First-principles data

Sn2Pd9Ta [P4/mmm, tetragonal] | DFT-r2SCAN | shear modulus 71 GPa | Young's modulus 188 GPa
Ni2GaS3 [Cc], (13-1) surface | DFT-r2SCAN | surface energy 0.60 J/m²